Formula	Symmetry	System	Theory	Remark	Result
alpha-cristobalite SiO<sub>2</sub> (101) surface carrying 4.9 × 10¹⁴ single silanols/cm²	-	band of the Si-O stretch of OH bonded to Si (mixed with the motion of the slab's own bonds; bend of OH bonded to Si; 5 modes per cell) at the reacting site before the step O-Ru(C5H5)* + HCOOH → O-Ru(O2CH)* + CpH (earlier: RuCp2 binds at O-H and loses Cp as CpH), 1.6 nm² cell	r2SCAN+rVV10	-	mean length of the stretching bonds 1.630 Å; Cartesian force constant between the bond's two atoms (along the bond) 26.2 eV/Å²; share of the named motion in the band 65 %
B1 MgO	-	gallium-scandium pair (Ga<sub>Mg</sub>–Sc<sub>Mg</sub>), charge +1, spin 1/2, about C2v symmetry, nucleus: Mg with 6 O at 2.08 to 2.11 Å, 4.13 Å from the atom with the most spin, mean of 2 alike	PBEsol on HSE06 geometries	this charge is never the stable one	quadrupole coupling eQVzz/h of ²⁵Mg 0.81 MHz; net spin on the atom (in its Voronoi cell) 0.008 electrons
hydrolysis of GeH(OH)<sub>2</sub>–SiH<sub>3</sub> (a cluster mimicking SiGe) at the Ge–Si bond promoted by NH<sub>3</sub>(aq)	-	3 further explicit waters, etchant at 1 mol/L, associative path	B3LYP-D4/C-PCM	this method missed its lab check; ωB97M-V's barriers for Ge and SiGe are far above those from measured etch rates	Gibbs energy rise at 25 °C (between the two points that set ωB97M-V's barrier) 132.5 kJ/mol
gaseous SiCl3(dmae)	-	name: trichloro(2-dimethylaminoethoxy)silane	G0W0@ωB97X-D3(BJ)//ωB97X-D3(BJ)	-	binding energy of occupied level 19 (counted from the highest, with levels of like energy grouped) 17.1 eV; binding energy of occupied level 20 (counted from the highest, with levels of like energy grouped) 18.1 eV; binding energy of occupied level 21 (counted from the highest, with levels of like energy grouped) 19.8 eV
amorphous indium gallium oxide with an atomic In:Ga ratio of 3:1	-	O atom (neighbours Ga at 1.92 Å (which has 4 O), Ga at 2.00 Å (5 O), In at 2.32 Å (6 O), In at 2.34 Å (6 O); 2.5 Å from the defect) at an O vacancy (charge +2; the missing O was bonded to 3 In and 1 Ga; nearest metals In at 2.0 Å, In at 2.0 Å, Ga at 2.2 Å, In at 2.6 Å and Ga at 3.7 Å), 1 eV broadening, energy scale calibrated to ZnO's measured peak	LAK with a full core hole on r2SCAN geometries	such values missed their lab check; a learned potential made the glass	onset of the O K-edge absorption (where the cross-section reaches 0.25 Mb) 532.06 eV; centroid of the O K-edge absorption (over 528 to 548 eV) 538.32 eV; peak energy of the O K-edge absorption (1st of 2 peaks) 533.8 eV; peak energy of the O K-edge absorption (2nd of 2 peaks) 538.7 eV
gaseous IrHCpCl	-	-	ωB97X-D3(BJ)	-	dipole moment 5.72 D
the reactant complex of the gas-phase insertion MoOCl3 + SiF2 → MoO(SiClF2)Cl2	-	doublet	PW6B95-D3(BJ)//ωB97X-D3(BJ)	not checked against measurements	enthalpy at 298 K relative to the separated reactants -48.7 kJ/mol
the gas-phase silylation MoH2Cp2 + Si2Cl6 → MoH(SiCl3)Cp2 + SiHCl3	-	-	ωB97M-V//ωB97X-D3(BJ)	-	Eckart tunneling factor at the highest transition state (100 °C) 1; Eckart tunneling factor at the highest transition state (200 °C) 1; Eckart tunneling factor at the highest transition state (300 °C) 1; Eckart tunneling factor at the highest transition state (400 °C) 1
IrO(cod)* → Ir(cod)* + O* over the Ir(100) slab	-	cod: 1,5-cyclooctadiene	rev-vdW-DF2	this method missed its lab check	activation barrier from the adsorbed reactant 0.39 eV
bare NiAl(110) surface	-	ordered monolayer of the thiol C6H6S (R-SH → RS* + ½ H2, R = phenyl), 4.33 molecules per nm², 2 per cell	optB88-vdW on rev-vdW-DF2 geometries	not checked against measurements	reaction energy per molecule (from the uncoated surface and the gas, negative if favourable) -1.46 eV
gaseous HfF2	-	name: hafnium difluoride	binary-encounter-Bethe (BEB) theory on G0W0 levels//ωB97X-D3(BJ)	not checked against measurements; the spin-orbit correction may lower a closed shell slightly too much	total electron-impact ionization cross section at 50 eV 6.71 Å²; total electron-impact ionization cross section at 70 eV 7.14 Å²; total electron-impact ionization cross section at 100 eV 7.11 Å²; total electron-impact ionization cross section at 200 eV 5.96 Å²; total electron-impact ionization cross section at 500 eV 3.72 Å²; total electron-impact ionization cross section at 1000 eV 2.32 Å²
cubic InP	#216	substitutional ruthenium on the indium site, net spin 0 μB at charge +1 and 1 μB at charge 0	HISS	such values missed their lab check	emission width at 0 K (electron capture at charge +1) 0.16 eV; emission width at 0 K (hole capture at charge 0) 0.16 eV
VN	P-6m2	Au on V's site, rich limits set by the pure elements or spontaneous vacancies, ignoring other compounds	RPBE on r2SCAN geometries	not checked against measurements	solution energy (V-rich, Au from bulk Au) 7.20 eV; solution energy (N-rich, Au from bulk Au) 5.25 eV
Pca2_1 Hf<sub>0.5</sub>Zr<sub>0.5</sub>O<sub>2</sub> (100) slab in vacuum (6 cation layers)	-	polar axis c, Hf and Zr in alternate planes, with 1 × (O replaced by 2 Cl) on each face per 26 Å² cell	r2SCAN+rVV10	not checked against measurements	mean bond length of O bound to 4 cations (at the polarization's positive face) 2.19 Å; mean Bader charge of O bound to 4 cations (at the polarization's positive face) -1.34 e
single Hf adatom on the Pt(100) surface	-	-	r2SCAN+rVV10	this method missed its lab check on metal adatoms	adsorption energy from the free atom (negative if bound) -9.793 eV
Mo(CO)6 on the Si-terminated (112) surface of tetragonal MoSi2 bearing 3.6 N(CH3)2 species per nm²	-	1.65 nm² cell	rev-vdW-DF2	this method missed its lab check on clean surfaces; an adsorbed state may be short-lived; it binds differently on the clean surface	change in adsorption energy from the clean surface (positive if weaker) 0.13 eV
the reaction CoCp2* → Co(cyclo[CCHCHCHCH])(Cp)* + H* on Co/Si-terminated CoSi(100) precovered with 6.4 Cl per nm²	-	1.56 nm² cell	rev-vdW-DF2	this method missed its lab check on clean surfaces' barriers; includes a transfer of charge that depends on the cell, and is probably overstated	activation barrier from the adsorbed reactant 0.75 eV
α-Al<sub>2</sub>O<sub>3</sub>	#167	lanthanum-vacancy pair (La<sub>Al</sub>–Va<sub>O</sub>), net spin 1 μB at charge +3 and 0 μB at charge +2	DFT (r2SCAN)	one charge would lose its carrier to a band; from an extrapolated curve; such barriers missed their lab check, and real ones can be far lower	Marcus capture barrier (hole capture at charge +2) 0.51 eV
hexagonal La2O3	P-3m1	Ti on La's site, charge +2, spin 1/2, about Cs symmetry, nucleus: La with 7 O at 2.31 to 2.69 Å, 2.67 Å from the atom with the most spin	hybrid DFT (HSE06)	the isotropic part lacks core polarization	principal ¹³⁹La hyperfine value (smallest in size) -28.9 MHz; principal ¹³⁹La hyperfine value (middle in size) -29.1 MHz; principal ¹³⁹La hyperfine value (largest in size) 52.3 MHz
bare Ru(0001)	-	N atom (in C8H24N4Ta; bonded to 2 C and Ta) of the adsorbed product of the step Ta(NMe2)5 → Ta(NMe2)4* + NMe2*, coverage 0.99 per nm²	r2SCAN ΔSCF on r2SCAN+rVV10 geometries	not checked against measurements; the product may have lower forms	initial-state part of the N 1s shift (relative to N bonded to 2 C and Ta in gaseous Ta(NMe2)5, a mean over 5 such atoms, after adding the adsorbate-free surface's work function) 2.04 eV
a-In–Ga–Zn–O with cation ratio In:Ga:Zn = 5:1:6	-	Ga atom (neighbours O at 1.84, 2.01, 2.04 and 2.07 Å; H at 1.68 Å; nearest metal Zn at 2.80 Å; 1.68 Å from the defect) at an O vacancy holding two H (charge +2; as one H on metal and a hydroxyl; the missing O was bonded to 2 In and 1 Ga; nearest metals Ga at 1.8 Å, In at 2.3 Å, In at 2.4 Å, Zn at 3.4 Å and Zn at 3.7 Å)	DFT (r2SCAN)	not checked against measurements; a learned potential made the glass; without the cell's charged background, about 0.2 eV higher per unit of positive charge; with the core hole its sign may differ	initial-state Ga 1s binding-energy shift (relative to its element's mean in the defect-free film) 0.45 eV; initial-state Ga 1s binding-energy shift (relative to the same atom without the defect) 0.23 eV
the gas-phase protolysis ZrCl4 + HBr → ZrBrCl3 + HCl	-	-	transition-state theory with Eckart tunneling on PBE0-D3(BJ)//ωB97X-D3(BJ)	the same calculation in ωB97M-V missed its lab check on rates	log10 of the rate constant in cm³ molecule⁻¹ s⁻¹ (100 °C, high-pressure limit) -14.8; log10 of the rate constant in cm³ molecule⁻¹ s⁻¹ (200 °C, high-pressure limit) -14.3; log10 of the rate constant in cm³ molecule⁻¹ s⁻¹ (300 °C, high-pressure limit) -14.0; log10 of the rate constant in cm³ molecule⁻¹ s⁻¹ (400 °C, high-pressure limit) -13.7
amorphous indium zinc oxide with an atomic In:Zn ratio of 5:1	-	In atom (neighbours O at 2.15, 2.15, 2.18, 2.18 and 2.39 Å; H at 1.96 Å; nearest metal Zn at 2.87 Å; 1.96 Å from the defect) at an O vacancy holding one H (charge 0; as H on metal; the missing O was bonded to 4 In; nearest metals In at 1.8 Å, In at 2.4 Å, In at 2.7 Å, In at 2.7 Å and Zn at 3.4 Å)	LAK on r2SCAN geometries	a learned potential made the glass; it may ionize in a larger cell; this form is never the stable one in HSE06	net s spin on the atom (in its PAW sphere) 0.002 electrons; net p spin on the atom (in its PAW sphere) 0.004 electrons; net d spin on the atom (in its PAW sphere) 0.003 electrons
a-In–Ga–Zn–O with cation ratio In:Ga:Zn = 3:1:1	-	O atom (bonded to 3 In; 3.29 Å from the defect) at an O vacancy holding one H (charge +1; as H on metal; the missing O was bonded to 1 In and 2 Ga; nearest metals Ga at 1.9 Å, Ga at 2.2 Å, In at 2.8 Å, In at 3.4 Å and In at 3.5 Å)	LAK on r2SCAN geometries	such values missed their lab check; a learned potential made the glass	quadrupole coupling C_Q of ¹⁷O 4.32 MHz
amorphous HfO<sub>2</sub> surface bearing 6.7 OH groups per nm²	-	reaction O-H* + Zr(NMe2)4 → O-Zr(NMe2)3* + HNMe2 (first ligand exchange), 1.19 nm² cell	RPBE//r2SCAN+rVV10	r2SCAN+rVV10 missed its lab check on barriers; no saddle was found; one patch of a glass that a learned potential made; the barrier from the intact adsorbed state is unknown	overall barrier (largest rise from any state to a later one, desorption included) 0.00 eV
a-In–Ga–Zn–O with cation ratio In:Ga:Zn = 2:3:1	-	Ga atom (bonded to 4 O; 3.11 Å from the defect) at interstitial H (charge -1; as H on metal; nearest metals In at 1.7 Å, In at 3.0 Å, Ga at 3.1 Å, Ga at 3.3 Å and Ga at 3.6 Å)	DFT (r2SCAN)	not checked against measurements; a learned potential made the glass; usually not the lowest form at this charge; without the cell's charged background, about 0.2 eV higher per unit of positive charge; with the core hole its sign may differ	initial-state Ga 1s binding-energy shift (relative to its element's mean in the defect-free film) -0.10 eV; initial-state Ga 1s binding-energy shift (relative to the same atom without the defect) -0.14 eV
SiH3SiH2SiH2 adsorbed on Si-terminated NbSi2(10-12) precovered with 16.3 F per nm²	-	1.53 nm² cell	rev-vdW-DF2	the surface itself rearranges; the layer has a lower arrangement that the search missed; may include a further rebuilding of the surface	shortest bond from adsorbate Si to surface Si 2.41 Å; longest Si-H bond length within the adsorbate 1.50 Å; Si-Si bond length within the adsorbate 2.35 Å
rutile (O<sub>2</sub>Ti)	-	substitutional technetium on the titanium site, charge -2, spin 3/2, about Cs symmetry, nucleus: Tc with 6 O at 1.97 to 2.06 Å, part of the defect and with the most spin	DD-PBE0 on HSE06 geometries	transition-metal guests' couplings missed their lab check; this charge is never the stable one; the orbital term is left out, and may be large	isotropic ⁹⁹Tc hyperfine coupling a -225 MHz; axial ⁹⁹Tc hyperfine coupling b (A∥ = a + 2b) 38.8 MHz
beta-N<sub>4</sub>Si<sub>3</sub>	#176	carbon-carbon pair (C<sub>Si</sub>–C<sub>Si</sub>), net spin 0 μB at charge -2 and 1 μB at charge -3, in a metastable form at charge -2	DFT (r2SCAN)	it has rearranged away from the named sites; one charge is never the lowest (negative U); this method missed its lab check	transition level above valence band (-2/-3) 2.57 eV; transition level below conduction band (-2/-3) 2.41 eV
fluorinated rutile GeO<sub>2</sub>(110) with 5.6 terminal F/nm² and 5.6 bridging F/nm², plus 7.5 adsorbed HF/nm²	-	1.07 nm² cell	r2SCAN+rVV10	a rebuilt layer, which a real surface needn't reach; sensitive to the slab's thickness	number of broken back bonds in the cell 14
amorphous gallium zinc oxide with an atomic Ga:Zn ratio of 1:5	-	Zn atom (bonded to 5 O and 1 H; to 5 O without the defect; 2.05 Å from the defect) at an O vacancy with one H 2.4 Å away (charge -1; as H on metal; the missing O was bonded to 4 Zn; the metals nearest to the vacant site are Zn at 1.6 Å, Zn at 1.6 Å, Zn at 1.8 Å, Zn at 2.3 Å and Zn at 3.2 Å)	DFT (r2SCAN)	such values missed their lab check; a learned potential made the glass; the structure isn't a minimum in HSE06; it may ionize in a larger cell; metals trap two of the electrons, and in HSE06 such forms are almost never as stable as charge +1; the sign means little, as η is near 1	quadrupole coupling C_Q of ⁶⁷Zn 9.5 MHz; field-gradient asymmetry η 0.96
adsorbed Br atom on the Al-terminated Al<sub>3</sub>Ta(110) surface precovered with 9.3 C atoms/nm²	-	1.4 nm² cell	optB88-vdW//rev-vdW-DF2	the same calculation in rev-vdW-DF2 missed its lab check on clean surfaces; the surface itself rearranges; the layer has a lower arrangement that the search missed; the search may have missed a lower arrangement of the layer; may include a further rebuilding of the surface	adsorption energy (negative if bound) -4.22 eV